Computed values

Q: What does r2SCAN meta-GGA give for a dilute O impurity in ScLuC (F-43m, no. 216)?
A: The E_sol(O_C) is -6.52 eV, the solution energy of O on the C site at saturation is 0.33 eV and the volume change per O atom substituting for C is -8.0 Å3.

Task: estimate the r2SCAN meta-GGA result for a dilute O impurity in Ti13Sc3C8 (P-3m1, no. 164).
Answer: E_sol(O_C) -6.02 eV, solution energy of O on the C site at saturation 0.52 eV and volume change per O atom substituting for C -2.4 Å3

Q: What does r2SCAN meta-GGA give for a dilute O solute in Lu4Hf2C5 (P-3m1)?
A: The E_sol(O_C) is -7.84 eV, the solution energy of O on the C site at saturation is -1.23 eV and the volume change per O atom substituting for C is -4.2 Å3.